Ru2Rh(001) surface (C2/c, monoclinic), 8.5 Å film; LDA; E_surf: 2.99 J/m^2
rock-salt indium(III) phosphide(110) surface (Fm-3m, cubic), 5.9 Å film; PBE; E_surf: 0.71 J/m^2; vs experiment: InP (F-43m): surface energy 0.86 J/m² (single crystal, (110) face, indentation bend fracture)
RbGdS2(11-20) surface (R-3m, rhombohedral), 6.1 Å film; PBEsol; E_surf: 0.73 J/m^2
SiGe5C6 (P31m), (10-10) surface, 14.3 Å film; r2SCAN (remark: doubtful: it includes the strain energy of another functional's geometry); E_surf: 1.02 J/m^2
Ta2NbN3(10-10) surface (P-62c, hexagonal), 13.5 Å film; PET-OMat-S (machine-learned potential); E_surf: 2.70 J/m^2
strontium lanthanum gallate (SrLaGaO4) (I4mm, tetragonal), (100) facet, 3.8 Å film; MACE-MPA-0 (machine-learned potential); E_surf: 0.86 J/m^2
Pt2Ga3(0001) surface (P-3m1, trigonal), 15.7 Å film; PBEsol; E_surf: 1.27 J/m^2
Mg5S3Se2(11-20) surface (R3m, rhombohedral), 8.2 Å film; PET-OMat-S (machine-learned potential); E_surf: 0.47 J/m^2
V2MoRu (Fm-3m), (110) surface, 6.4 Å film; PET-OMat-S (machine-learned potential); E_surf: 2.75 J/m^2
B1 cadmium(II) oxide(001) surface, 9.4 Å film; PBEsol; E_surf: 0.68 J/m^2; vs experiment: CdO (Fm-3m): mean surface energy 0.5 J/m² (rough surface enthalpy from heat of dissolution of powder, heat of solution calorimetry)
KNi2Se2(100) surface (I4/mmm, tetragonal), 5.8 Å film; r2SCAN; E_surf: 0.48 J/m^2
CoFe(100) surface (Cmmm, orthorhombic), 5.6 Å film; PBEsol; E_surf: 2.89 J/m^2
TaNbC2(11-20) surface (P-6m2, hexagonal), 4.6 Å film; PBE; E_surf: 2.49 J/m^2
NiCuAl2 (P4/mmm), (110) surface, 6.1 Å film; PBE (remark: doubtful: it includes the strain energy of another functional's geometry); E_surf: 1.24 J/m^2
tetragonal perovskite strontium hafnate(100) surface, 8.6 Å film; MACE-MPA-0 (machine-learned potential); E_surf: 1.22 J/m^2
WRuO4(100) surface (Cmmm, orthorhombic), 6.8 Å film; PBE (remark: doubtful: it includes the strain energy of another functional's geometry); E_surf: 1.05 J/m^2
ScGaN2(010) surface (Pmc21, orthorhombic), 5.9 Å film; PET-MAD-S 1.6 (machine-learned potential); E_surf: 1.79 J/m^2
MnPBr(100) surface (Pca21, orthorhombic), 11.7 Å film; LDA (remark: not the ground state; doubtful: it includes the strain energy of another functional's geometry); E_surf: 0.46 J/m^2
alpha-GeTe (R3m), (11-20) surface, 4.2 Å film; r2SCAN (remark: doubtful: it includes the strain energy of another functional's geometry); E_surf: 0.21 J/m^2
zinc-blende aluminum nitride(110) surface, 7.8 Å film; SCAN (remark: doubtful: it includes the strain energy of another functional's geometry); E_surf: 2.51 J/m^2
BaCa2Sb2 (P-3m1), (11-20) surface, 10.2 Å film; PET-OMat-S (machine-learned potential); E_surf: 0.53 J/m^2
TaWMo (P3m1), (11-20) surface, 4.5 Å film; PET-OMat-S (machine-learned potential); E_surf: 2.71 J/m^2
HgZnSeTe(11-20) surface (P3m1, trigonal), 10.8 Å film; r2SCAN; E_surf: 0.21 J/m^2
ZnGePAs(11-20) surface (R3m, rhombohedral), 4.0 Å film; PET-OMat-S (machine-learned potential); E_surf: 0.36 J/m^2